Simulation summary

MnNiRh2 in P4/mmm
functional: DFT (r2SCAN)
energy of formation: -0.2 eV per atom

SrCaZn2Ga2 in P-3m1
functional: DFT (r2SCAN)
colour CIELAB (L*): 83
colour CIELAB (a*): -5
colour CIELAB (b*): 14
colour CIELAB (C*): 15

CaLa2ScSe4 in P2/m
functional: r2SCAN+rVV10
permittivity at 633 nm (ε1): 0.00
permittivity at 633 nm (ε2): 2.2

Pd3CuSb8 in R-3
functional: DFT (r2SCAN)
mean Bader basin volume (Pd): 19.8 Å³
mean Bader basin volume (Cu): 15.1 Å³
mean Bader basin volume (Sb): 25.2 Å³